{"formula": "TiMoSi2", "sg": "Pmm2", "xc": "DFT (LDA)", "electronic DOS in a window of about ±0.2 eV centered on the Fermi energy [states/eV per atom]": 0.461, "average electron speed at the Fermi level [10⁵ m/s]": 5.185}
{"formula": "AuGaTiZn", "sg": "Pmmm", "xc": "SG4", "electronic DOS in a window of about ±0.2 eV centered on the Fermi energy [states/eV per atom]": 0.549, "average electron speed at the Fermi level [10⁵ m/s]": 4.465}
{"formula": "stannite copper manganese tin selenide", "sg": "I4̄2m", "case": "+1% isotropic strain within the (001) plane", "xc": "N12", "electronic DOS in a window of about ±0.2 eV centered on the Fermi energy [states/eV per atom]": 0.245, "spin polarisation in the vicinity of the Fermi level [%]": 21.49, "largest on-site spin moment [Bohr magnetons]": 3.900, "elastic strain energy [meV per atom]": 0.786, "mean in-plane stress (negative in compression) [GPa]": 0.647}
{"formula": "As₄PdSr₃", "sg": "Immm", "case": "-1.2% isotropic strain within the (001) plane", "xc": "DFT-r2SCAN", "electronic DOS in a window of about ±0.2 eV centered on the Fermi energy [states/eV per atom]": 0.246, "elastic strain energy [meV per atom]": 2.397, "mean in-plane stress (negative in compression) [GPa]": -1.174}
{"formula": "AuZr₂", "sg": "I4/mcm", "xc": "DFT (LDA)", "electronic DOS in a window of about ±0.2 eV centered on the Fermi energy [states/eV per atom]": 1.269}
{"formula": "CoIrRuW", "sg": "Pmmm", "xc": "DFT-r2SCAN", "electronic DOS in a window of about ±0.2 eV centered on the Fermi energy [states/eV per atom]": 0.438, "average electron speed at the Fermi level [10⁵ m/s]": 5.228}
{"formula": "CuInSn", "sg": "P4₂/mmc", "xc": "r²SCAN+D3(BJ)+SOC", "electronic DOS in a window of about ±0.2 eV centered on the Fermi energy [states/eV per atom]": 0.315}
{"formula": "MoPdGe", "sg": "P-62m", "case": "on the lattice of TiPdGe", "xc": "HISS", "electronic DOS in a window of about ±0.2 eV centered on the Fermi energy [states/eV per atom]": 0.571}
{"formula": "Ge₂HfSi₂W", "sg": "P4mm", "xc": "rev-vdW-DF2", "electronic DOS in a window of about ±0.2 eV centered on the Fermi energy [states/eV per atom]": 0.287}
{"formula": "La₃OSn", "sg": "Pm3̄m", "case": "+0.8% isotropic strain within the (001) plane", "xc": "WC", "electronic DOS in a window of about ±0.2 eV centered on the Fermi energy [states/eV per atom]": 1.035}
{"formula": "D019 Ni₃Sn", "case": "-0.8% isotropic strain within the (101̄0) plane", "xc": "DFT-PBEsol", "electronic DOS in a window of about ±0.2 eV centered on the Fermi energy [states/eV per atom]": 0.580, "elastic strain energy [meV per atom]": 1.670, "mean in-plane stress (negative in compression) [GPa]": -2.753}
{"formula": "Al₃Ni₂W", "sg": "P4/mmm", "xc": "OFR2", "electronic DOS in a window of about ±0.2 eV centered on the Fermi energy [states/eV per atom]": 0.354}
{"formula": "SnSeTe", "sg": "P63mc", "case": "on the lattice of TiSeTe", "xc": "MS-B86bl", "electronic DOS in a window of about ±0.2 eV centered on the Fermi energy [states/eV per atom]": 0.537}
{"formula": "MnCd3O4", "sg": "Pmmm", "xc": "DFT (LDA)", "remark": "not the ground state", "electronic DOS in a window of about ±0.2 eV centered on the Fermi energy [states/eV per atom]": 0.152, "spin polarisation in the vicinity of the Fermi level [%]": 85.28, "largest on-site spin moment [Bohr magnetons]": 4.657}
{"formula": "alpha-tin", "xc": "LAK", "electronic DOS in a window of about ±0.2 eV centered on the Fermi energy [states/eV per atom]": 0.035}
{"formula": "D1a MoNi₄", "case": "+3% biaxial strain parallel to (001), zero out-of-plane strain", "xc": "HISS", "electronic DOS in a window of about ±0.2 eV centered on the Fermi energy [states/eV per atom]": 0.530, "elastic strain energy [meV per atom]": 30.91, "mean in-plane stress (negative in compression) [GPa]": 13.77}
{"formula": "CuRhScZn", "sg": "F4̄3m", "xc": "DFT-PBEsol", "electronic DOS in a window of about ±0.2 eV centered on the Fermi energy [states/eV per atom]": 0.577, "average electron speed at the Fermi level [10⁵ m/s]": 5.034, "ħω_p (directional average) [eV]": 5.681, "mean ρ0 × λ over crystal directions [10⁻¹⁶ Ω m²]": 8.656}
{"formula": "L12 InPt₃", "case": "+3.6% uniaxial strain parallel to [001]", "xc": "DFT-r2SCAN", "electronic DOS in a window of about ±0.2 eV centered on the Fermi energy [states/eV per atom]": 0.748, "average electron speed at the Fermi level [10⁵ m/s]": 3.975, "uniaxial stress (+ tensile, − compressive) [GPa]": 5.559}
{"formula": "BTaTe", "sg": "R3̄m", "xc": "LDA (VWN)", "electronic DOS in a window of about ±0.2 eV centered on the Fermi energy [states/eV per atom]": 0.161}
{"formula": "CrPb₄", "sg": "Im3̄m", "xc": "LAK", "remark": "not the ground state", "electronic DOS in a window of about ±0.2 eV centered on the Fermi energy [states/eV per atom]": 0.518, "spin polarisation in the vicinity of the Fermi level [%]": 48.71, "largest on-site spin moment [Bohr magnetons]": 3.676}
{"formula": "MoSe₄Ta", "sg": "P6̄m2", "case": "at the lattice parameters of MoVSe₄", "xc": "r²SCAN+D3(BJ)", "electronic DOS in a window of about ±0.2 eV centered on the Fermi energy [states/eV per atom]": 0.410}
{"formula": "Na2HgBi", "sg": "Cmcm", "xc": "BEEF-vdW", "remark": "doubtful: it relaxed to a cell whose proportions differ from the given one's by over 8%", "electronic DOS in a window of about ±0.2 eV centered on the Fermi energy [states/eV per atom]": 0.354}
{"formula": "YAg2Al3", "sg": "P6/mmm", "xc": "DFT-PBEsol", "electronic DOS in a window of about ±0.2 eV centered on the Fermi energy [states/eV per atom]": 0.257, "isotropic shear modulus μ (Hill approximation) [GPa]": 61.85, "VRH Young's modulus [GPa]": 153.7, "single-crystal elastic constant C11 [GPa]": 173.2, "single-crystal elastic constant C12 [GPa]": 52.39, "single-crystal elastic constant C13 [GPa]": 60.84}
{"formula": "MoS₆V₂", "sg": "R3̄", "case": "+0.8% uniaxial strain parallel to [112̄0]", "xc": "DFT (LDA)", "electronic DOS in a window of about ±0.2 eV centered on the Fermi energy [states/eV per atom]": 0.569, "elastic strain energy [meV per atom]": 0.765, "uniaxial stress (+ tensile, − compressive) [GPa]": 1.476}